Computed values

gas-phase reaction SiH2(NEt2)2 + NH3 → SiH2(NH2)(NEt2) + HNEt2 by PBE0-D3(BJ) (remark: not checked against measurements; the barrier from the reactants' complex may be much higher) => activation enthalpy at 298 K (one step, from separated reactants) 99.2 kJ/mol, activation entropy at 298 K and 1 bar (one step, from separated reactants) -171 J/(mol K)
gas-phase insertion NbH3Cp2 + SiH2 → NbH2(SiH3)Cp2 by PBE0-D3(BJ)//ωB97X-D3(BJ) (remark: the same calculation in ωB97M-V missed its lab check on activation energies) => activation enthalpy at 298 K (from separated reactants, singlet path) -121.3 kJ/mol
gas-phase reaction SnCl3(NHEt) → SnCl3(NH2) + C2H4 by ωB97M(2)//PBE0-D3(BJ) (remark: not checked against measurements) => activation enthalpy at 298 K (one step) 291.8 kJ/mol
the gas-phase reaction B(OEt)3 → BH(OEt)2 + MeCHO by ωB97M(2)//PBE0-D3(BJ) (remark: not checked against measurements) => activation enthalpy at 298 K (one step) 288.5 kJ/mol
NbF5 + N2H4 → Nb(NH2NH)F4 + HF (gas-phase protonolysis) by CCSD(T)//ωB97X-D3(BJ) (remark: the same calculation in ωB97M-V missed its lab check on activation energies; the saddle lies below the separated products; its basis overbinds saddles with such heavy atoms, so the barrier is probably too low) => activation enthalpy at 298 K (from separated reactants, singlet path) 7.3 kJ/mol
vapor-phase ligand metathesis of HfF4 with SiH2Cl2 giving HfClF3 and SiH2ClF by PW6B95-D3(BJ)//ωB97X-D3(BJ) (remark: not checked against measurements) => activation enthalpy at 298 K (from separated reactants, singlet path) 23.9 kJ/mol
the gas-phase reaction SiMe3(NMe2) + HF → SiMe3F + HNMe2 by ωB97M-V//PBE0-D3(BJ) (remark: not checked against measurements; the barrier from the reactants' complex may be much higher) => activation enthalpy at 298 K (one step, from separated reactants) 8.5 kJ/mol, Gibbs energy of activation at 298 K and 1 bar (one step, from separated reactants) 54 kJ/mol, Gibbs energy of activation at 500 K and 1 bar (one step, from separated reactants) 86 kJ/mol, Gibbs energy of activation at 700 K and 1 bar (one step, from separated reactants) 118 kJ/mol
gas-phase abstraction Ni(tmeda)Cl2 + H → Ni(CH3N(CH2)CH2CH2N(CH3)CH3)Cl2 + H2, tmeda: tetramethylethylenediamine by PBE0-D3(BJ)//ωB97X-D3(BJ) (remark: the same calculation in ωB97M-V missed its lab check on activation energies; spin-contaminated) => activation enthalpy at 298 K (from separated reactants, doublet path) 39.4 kJ/mol